the acid hydrolysis of the Si–Cl bond in Si(SiH<sub>3</sub>)<sub>3</sub>–Cl (a cluster model of halogen-etched silicon) by H<sub>3</sub>O⁺ in aqueous solution (6 further explicit waters, etchant at 1 mol/L, direct path with no adduct) was studied in ωB97M-V/SMD//B3LYP-D4 (remark: this method missed its lab check; probably too high, as the hydronium must stay beside the bond), where its Gibbs energy of the reactant complex relative to the separated reactants (25 °C) equals 29.5 kJ/mol, its Gibbs energy of the transition state relative to the separated reactants (Si-O forms, Si-Cl breaks and H transfer, 25 °C) equals 47.4 kJ/mol and its Gibbs energy of the product complex relative to the separated reactants (25 °C) equals 29.5 kJ/mol.
the aqueous reaction Ti(OSiH<sub>3</sub>)<sub>2</sub>(OH)-OSiH<sub>3</sub> + F⁻ (Ti–O cleavage, Ti silicate cluster model) (3 further explicit waters, etchant at 1 mol/L, a path on which the metal first binds the new group) was studied in ωB97M-V/C-PCM//B3LYP-D4 (remark: this method missed its lab check; includes the metal's uptake of water; the metal may hold too few waters; forms with a further bridge, which can be much lower, were left out), where its Gibbs energy of the reactant complex relative to the separated reactants (25 °C) equals 11.4 kJ/mol, its Gibbs energy of the first transition state relative to the separated reactants (Ti-F forms, 25 °C) equals 28.5 kJ/mol, its Gibbs energy of the first intermediate relative to the separated reactants (with the bond whole and a new group other than water on the metal, 25 °C) equals -19.4 kJ/mol, its Gibbs energy of the second transition state relative to the separated reactants (H transfer, 25 °C) equals 37.2 kJ/mol, its Gibbs energy of the second intermediate relative to the separated reactants (with the bond whole and a new group other than water on the metal, 25 °C) equals 15.5 kJ/mol and its Gibbs energy of the product complex relative to the separated reactants (25 °C) equals 7.3 kJ/mol.
Within ωB97M-V/SMD//B3LYP-D4, F⁻-induced Si–Si bond scission in the silicon model cluster Si(OH)<sub>3</sub>–Si(SiH<sub>3</sub>)<sub>3</sub> in water (3 further explicit waters, etchant at 1 mol/L, associative path) (remark: this method missed its lab check) is found to have a Gibbs energy of the reactant complex relative to the separated reactants (25 °C) of 14.8 kJ/mol, a Gibbs energy of the first transition state relative to the separated reactants (Si-F forms, 25 °C) of 40.8 kJ/mol, a Gibbs energy of the first intermediate relative to the separated reactants (adduct, 25 °C) of 19.2 kJ/mol, a Gibbs energy of the second intermediate relative to the separated reactants (with the bond broken and a new group on the center, 25 °C) of -13.7 kJ/mol, a Gibbs energy of the third transition state relative to the separated reactants (H transfer, 25 °C) of 8.2 kJ/mol and a Gibbs energy of the product complex relative to the separated reactants (25 °C) of -68.7 kJ/mol.
silicon nitride Si-N scission by OH⁻ with N(CH<sub>3</sub>)<sub>4</sub>⁺ (aqueous, cluster model Si(NH<sub>2</sub>)(OH)<sub>2</sub>-NH<sub>2</sub>) (3 further explicit waters, etchant at 1 mol/L, its parts already together, associative path) was studied in ωB97M-V/C-PCM//B3LYP-D4 (remark: this method missed its lab check), where its Gibbs energy of the reactant complex relative to the separated reactants (25 °C) equals -6.4 kJ/mol, its Gibbs energy of the first transition state relative to the separated reactants (Si-O forms and H transfer, 25 °C) equals 44.1 kJ/mol, its Gibbs energy of the first intermediate relative to the separated reactants (adduct, 25 °C) equals 20.5 kJ/mol, its Gibbs energy of the second transition state relative to the separated reactants (H transfer, 25 °C) equals 42.2 kJ/mol, its Gibbs energy of the second intermediate relative to the separated reactants (adduct, 25 °C) equals 2.7 kJ/mol and its Gibbs energy of the third intermediate relative to the separated reactants (adduct, 25 °C) equals 5.3 kJ/mol.
Within LC-ωPBE-D3(BJ)/SMD//B3LYP-D4, the aqueous cleavage of the Ge-Si bond of Ge(SiH3)(OH)2-SiH3 (a cluster model of SiGe) by water (no further explicit waters, etchant at 1 mol/L, direct path with no adduct) (remark: this method missed its lab check) is found to have a Gibbs energy of the reactant complex relative to the separated reactants (25 °C) of 12.1 kJ/mol, a Gibbs energy of the transition state relative to the separated reactants (Ge-O forms, Ge-Si breaks and H transfer, 25 °C) of 195.0 kJ/mol and a Gibbs energy of the product complex relative to the separated reactants (25 °C) of -9.9 kJ/mol.
Within ωB97M-V/C-PCM//B3LYP-D4, the aqueous oxidation of the Si-H bond of Si(OH)-H on an edge of a ten-atom cage cut from silicon and capped with H, as on a (100) face (a cluster model of silicon) by peracetic acid with HF (3 further explicit waters, etchant at 1 mol/L, its parts already together, multistep oxidation) (remark: this method missed its lab check) is found to have a Gibbs energy of the reactant complex relative to the separated reactants (25 °C) of 34.5 kJ/mol, a Gibbs energy of the first transition state relative to the separated reactants (Si-O forms and 2 H transfers, 25 °C) of 55.7 kJ/mol, a Gibbs energy of the intermediate relative to the separated reactants (adduct, 25 °C) of 36.1 kJ/mol, a Gibbs energy of the second transition state relative to the separated reactants (H-O forms, Si-H breaks, O-O breaks and 4 H transfers, 25 °C) of 106.2 kJ/mol and a Gibbs energy of the product complex relative to the separated reactants (25 °C) of -428.6 kJ/mol.
the reaction of the HF<sub>2</sub>⁻ anion with SiH<sub>2</sub>(GeH<sub>3</sub>)–GeH<sub>3</sub> (model compound for SiGe) that cleaves the Si–Ge linkage in water (1 further explicit water, etchant at 1 mol/L, associative path) was studied in ωB97M-V/C-PCM//B3LYP-D4 (remark: this method missed its lab check; with so few waters the separated reactants lie too high, so the etchant seems too reactive), where its Gibbs energy of the reactant complex relative to the separated reactants (25 °C) equals 38.3 kJ/mol, its Gibbs energy of the first transition state relative to the separated reactants (Si-F forms, 25 °C) equals 64.0 kJ/mol, its Gibbs energy of the intermediate relative to the separated reactants (adduct, 25 °C) equals 47.3 kJ/mol, its Gibbs energy of the second transition state relative to the separated reactants (Si-Ge breaks and 2 H transfers, 25 °C) equals 95.6 kJ/mol and its Gibbs energy of the product complex relative to the separated reactants (25 °C) equals -53.8 kJ/mol.
Within ωB97M-V/SMD//B3LYP-D4, the aqueous oxidation of the Si-Ge bond of SiH2(GeH3)-GeH3 (a cluster model of SiGe) by HOCl (3 further explicit waters, etchant at 1 mol/L, one-step oxidation) (remark: this method missed its lab check) is found to have a Gibbs energy of the reactant complex relative to the separated reactants (25 °C) of 25.9 kJ/mol, a Gibbs energy of the transition state relative to the separated reactants (Si-O forms, Ge-O forms, Si-Ge breaks, O-Cl breaks and H transfer, 25 °C) of 105.9 kJ/mol and a Gibbs energy of the product complex relative to the separated reactants (25 °C) of -347.0 kJ/mol.